Simulation summary

## 4H-SiC(000-1) covered by rhodium ditelluride
r2SCAN with HSE06 band edges results
remark: this method failed its lab check
n-type Schottky barrier: 1.57 eV
p-type Schottky barrier: 1.56 eV

## tetragonal CuBSe₂(103)/tetragonal copper aluminum disulfide (103) heterostructure
r2SCAN+rVV10 with dielectric-dependent hybrid r2SCAN band edges results
remark: not checked against measurements
valence band step from CuAlS₂ to CuBSe₂: 1.04 eV
conduction band step from CuAlS₂ to CuBSe₂: -0.03 eV

## tetragonal tellurium dioxide (101)/rhombohedral zinc silicate (21-31) interface
r2SCAN+rVV10 results
separation work: 0.77 J m-2
shortest nearest-neighbor distance across the interface: 1.97 angstrom
potential step due to the interface dipole: -0.77 eV

## cubic TbMg(110)/orthorhombic zirconium disilicide (001) interface
r2SCAN+rVV10 results
separation work: 2.45 J m-2
shortest nearest-neighbor distance across the interface: 2.59 angstrom
ΔΦ (TbMg relative to ZrSi₂): -0.78 eV

## hexagonal V₂GaC(10-10)/cubic ScNiSb(110) interface
r2SCAN+rVV10 results
shortest nearest-neighbor distance across the interface: 2.39 angstrom
potential step due to the interface dipole: 0.44 eV

## rhombohedral calcium stannate (01-12)/cubic silicon(110) interface
r2SCAN+rVV10 results
separation work: 1.85 J m-2
shortest nearest-neighbor distance across the interface: 1.62 angstrom
potential step due to the interface dipole: -2.12 eV

## Cmc21 SrBi2Ta2O9(100) on F-43m GaAs(100)
r2SCAN+rVV10 results
shortest nearest-neighbor distance across the interface: 1.89 angstrom
potential step due to the interface dipole: 0.27 eV

## hexagonal molybdenum ditelluride (0001)/orthorhombic lead chloride (101) heterostructure
r2SCAN+rVV10 with HSE06 band edges results
valence band step from PbCl₂ to MoTe₂: 2.33 eV

## Li in Ag at 500 K
r2SCAN results
Gibbs free energy of grain boundary segregation: -0.074 eV
minimum segregation energy: -0.082 eV
solute-induced volume change ΔV per solute atom: -2.416 Å³

## orthorhombic Ru₂Si(100)/tetragonal diplatinum silicide (101) interface
r2SCAN+rVV10 results
separation work: 4.49 J m-2
shortest nearest-neighbor distance across the interface: 2.42 angstrom
ΔΦ (Ru₂Si relative to Pt₂Si): -0.60 eV

## 4H-SiC covered by a-Ti₀.₆Hf₀.₄O₂
r2SCAN with hybrid band edges results
remark: a learned potential made the glass
ΔEv (barrier for holes from 4H-SiC into Ti₀.₆Hf₀.₄O₂): 1.853 eV

## ZnTe₀.₃₁₂₅S₀.₆₈₇₅/Sn₀.₀₉₃₇₅Ge₀.₉₀₆₂₅ on Ge(110)
HSE06 + SOC results
valence band step from Sn0.09375Ge0.90625 to ZnTe0.3125S0.6875: -1.381 eV
calculated energy gap of ZnTe0.3125S0.6875: 1.955 eV
calculated energy gap of Sn0.09375Ge0.90625: 0.364 eV

## hexagonal erbium(0001)/monoclinic Cu₂SiS₃(010) interface
r2SCAN+rVV10 results
remark: this method failed a lab check: work of separation
separation work: 3.30 J m-2

## calcium titanate (001)–gallium(010) interface
r2SCAN+rVV10 results
film–substrate separation: 1.87 angstrom

## tetragonal silver aluminum selenide (110)/tetragonal silver gallium selenide (110) interface, fit 2
r2SCAN+rVV10 results
separation work: 1.01 J m-2
distance between the closest film and substrate atoms: 2.39 angstrom
interface dipole barrier: 0.10 eV

## lithium fluoride (001)–silver(001) interface
r2SCAN+rVV10 results
film–substrate separation: 2.86 angstrom

## orthorhombic platinum digermanide (010)/orthorhombic tin monosulfide (100) interface
r2SCAN+rVV10 results
shortest nearest-neighbor distance across the interface: 2.37 angstrom
potential step due to the interface dipole: 0.69 eV

## SiGe(110) covered by Ti₂Pd₃
r2SCAN with HSE06 band edges results
remark: this method failed its lab check
n-type Schottky barrier: 0.69 eV
p-type Schottky barrier: 0.34 eV

## BiOs on amorphous HfO2
r2SCAN results
remark: a learned potential made the glass; this method failed a lab check: effective work function on HfO₂
effective metal work function: 4.292 eV

## Cr(110) on Li-ended LiAlO2(101) (γ-LiAlO2 structure)
r2SCAN+rVV10 with HSE06 band edges results
n-type Schottky barrier: 1.63 eV

## rhombohedral RbLuO₂(10-14)/tetragonal Sr₂ZnN₂(110) heterostructure
r2SCAN+rVV10 with HSE06 band edges results
valence band step from Sr₂ZnN₂ to RbLuO₂: -1.95 eV
conduction band step from Sr₂ZnN₂ to RbLuO₂: 1.60 eV

## In₀.₂₅Ga₀.₇₅As/GaAs(001) heterostructure with an interfacial As atom replaced by S, sheet concentration of 1.56×10¹⁴ atoms/cm²
HSE06 results
energy difference ΔE (As site in the bulk-like region of GaAs minus main interfacial site): 0.13 eV
site energy when replacing arsenic in the second atomic layer of GaAs, with the main interface site taken as zero: 0.11 eV
energy on the As site in the first atomic layer of In₀.₂₅Ga₀.₇₅As relative to the main interface site: 0.00 eV
energy difference ΔE (As site in the bulk-like region of In₀.₂₅Ga₀.₇₅As minus main interfacial site): -0.04 eV

## B in place of Ge or Si at the interface of SiO2 on Si0.75Ge0.25(001), 1.66×10¹⁴ per cm²
r2SCAN results
remark: energies inside the insulator are largely the cost of charging the slab; an idealized interface; this method failed its lab check
energy difference ΔE (Ge site in the bulk-like region of Si₀.₇₅Ge₀.₂₅ minus main interfacial site): 0.44 eV
energy difference ΔE (Si site in the bulk-like region of Si₀.₇₅Ge₀.₂₅ minus main interfacial site): 0.43 eV
E(Ge site, 6th atomic layer of Si₀.₇₅Ge₀.₂₅) − E(main interface site): 0.45 eV
relative energy (substituting for Si in atomic layer 3 of Si₀.₇₅Ge₀.₂₅, vs. main interface site): 0.38 eV
site energy when replacing silicon in the second atomic layer of Si₀.₇₅Ge₀.₂₅, with the main interface site taken as zero: 0.00 eV
site energy when replacing germanium in the second atomic layer of Si₀.₇₅Ge₀.₂₅, with the main interface site taken as zero: 0.25 eV

## In₀.₄₃₇₅Ga₀.₅₆₂₅As₀.₀₆₂₅P₀.₉₃₇₅/Ga₀.₃₇₅In₀.₆₂₅P on GaAs(001)
HSE06 + SOC results
conduction band step from In0.4375Ga0.5625As0.0625P0.9375 to Ga0.375In0.625P: -0.127 eV
valence band step from Ga0.375In0.625P to In0.4375Ga0.5625As0.0625P0.9375: -0.009 eV
calculated energy gap of In₀.₄₃₇₅Ga₀.₅₆₂₅As₀.₀₆₂₅P₀.₉₃₇₅: 1.881 eV
calculated energy gap of Ga0.375In0.625P: 1.745 eV